First-principles data

Task: estimate the HSE06 on r2SCAN geometries result for (111) cleavage through a layer of interstitial H in cubic Ge (Fd$\bar{3}$m) (1 H per primitive in-plane unit cell (planar density 7.16 × 10¹⁴ cm⁻²), electrically neutral cell, fracture plane between layers originally 2.46 Å apart) (remark: not checked against measurements; the guests' form in the crystal is probably only metastable).
Answer: E$_{seg}$ per H atom (bulk → relaxed cleavage surface, negative values weaken cohesion) -2.15 eV, relative change in relaxed W$_{sep}$ vs. the pure crystal -99.0 % and relaxed work of separation W$_{sep}$ (both surfaces combined) 0.026 J/m^2

Q: What does r2SCAN+rVV10//rev-vdW-DF2 give for the decomposition of surface-bound CH$_2$CHCH to surface-bound CHCHCH and hydrogen adatom on Cu(111) (remark: the same calculation in rev-vdW-DF2 missed its lab check)?
A: The forward barrier E$_a$,fwd, referenced to the adsorbed reactant is 1.02 eV.

Q: What does RPBE ΔSCF on r2SCAN+rVV10 geometries give for a surface Ti atom (bonded to 5 N, and to S of the adsorbate; 0.1 Å below the adsorbate-free surface's top heavy atom) beside intact adsorbed H2S on clean TiN(100) (surface concentration Γ = 0.86 nm⁻²) (remark: its lab check passed, but had no case like this)?
A: The binding energy offset of the titanium 2p3/2 photoemission peak from the substrate's own peak is 0.04 eV.

Q: What does DFT (LDA) give for the perovskite compound LaLuO$_3$ ((001) layer biaxially strained by +2%, P21/m space group) (remark: not checked against measurements)?
A: The strain-induced energy change ΔE from the zero-stress state is 47.8 meV per formula unit and the average biaxial stress (+ tensile, − compressive) is 5.4 GPa.

Q: What does r2SCAN+rVV10 give for the reaction Ge2H6(g) → GeH3* + GeH3* (dissociative adsorption; GeH3 goes to the Ge atom and GeH3 to the Si atom) at two neighbouring rebonded atoms at a step's foot (bare Si and bare Ge) on H-covered Si(001)-(2×1) with rebonded SB step edges, apart from the reacting sites (4.73 nm² supercell) (remark: not checked against measurements)?
A: The adsorption energy before reaction, E(adsorbed) − E(separated) is -0.61 eV and the reaction energy relative to the separated reactants, product at the best site found is -2.55 eV.

Q: What does r2SCAN+rVV10 give for the polar o-phase of HfO$_2$ (Pca2₁) ((011) film, equibiaxial strain +3%, single domain, long axis labelled 1, polarization axis labelled 3 with its sense taken from the fluorite parent) (remark: not checked against measurements)?
A: The substrate-clamped piezoelectric constant d$_{33}$,f in the out-of-plane direction is -3.25 pm/V.

Q: What does r2SCAN with a full core hole give for an O atom (neighbours Ga at 1.82 Å (which has 4 O), Ga at 1.91 Å (5 O), In at 2.15 Å (6 O)) in non-crystalline In-Ga oxide of metal composition In:Ga = 3:1 (pristine structure from quench run 4, 1 eV line broadening, absolute energy scale set by the measured peak of ZnO) (remark: such values missed their lab check; a learned potential made the glass)?
A: The E$_{onset}$ (O K-edge, σ = 0.25 Mb) is 532.43 eV, the centroid energy of the O K-edge absorption spectrum between 528 and 548 eV is 538.74 eV, the O K-edge XAS peak position (1st of 2 peaks) is 534.4 eV and the energy of the 2nd of 2 maxima in the oxygen K-edge X-ray absorption spectrum is 537.7 eV.

Task: estimate the ωB97X-D3(BJ) result for gaseous NbO2(OH) (name: hydroxodioxoniobium).
Answer: Hirshfeld charge q(Nb) 1.10 e, q$_{Hirshfeld}$ of each terminal O on the central Nb -0.44 e and Hirshfeld (stockholder) charge of coordinated OH -0.22 e

Q: What does r2SCAN+rVV10//rev-vdW-DF2 give for the reaction CNH$_2$* → NH$_2$* + C* on the Si-terminated tetragonal MoSi$_2$(112) surface (remark: the same calculation in rev-vdW-DF2 missed its lab check)?
A: The forward barrier E$_a$,fwd, referenced to the adsorbed reactant is 1.18 eV.

Q: What does DFT-HSE06 give for As on W's site in 2H-WS2 (P63/mmc) (remark: a charge may not be stable; a further charge may be stable; this method missed its lab check)?
A: The lowest value of q among the stable charge states is -1 e.

Task: estimate the PBE0-D3(BJ)//ωB97X-D3(BJ) result for gaseous Cu(vtms) (name: (vinyltrimethylsilane)copper) (remark: not checked against measurements).
Answer: vertical ionisation energy (VIE) 5.95 eV, first adiabatic ionization energy (cation relaxes to a rearranged structure) 5.41 eV, vertical electron affinity (VEA) 0.33 eV, adiabatic electron affinity (anion is a weakly bound complex of fragments) 0.97 eV and anion VDE (anion is a weakly bound complex of fragments) 1.29 eV

Q: What does r2SCAN-D4//ωB97X-D3(BJ) give for the reaction PtBr$_2$(g) + e⁻ → PtBr⁻(g) + Br(g) (remark: not checked against measurements)?
A: The thermodynamic threshold energy at 0 K is 1.34 eV.